Bi4Co6O19 (R3) by r2SCAN+U → density 7.92 g/cm3
BaPdAs2 (Cmcm) by r²SCAN → density 6.92 g/cm3
Ra2LaNbO6 (C2/m) by r²SCAN → density 7.73 g/cm3
ScVO4 (C2/m) by r²SCAN → density 3.49 g/cm3; vs observed: ScVO4 (I41/amd): density 3600 kg/m³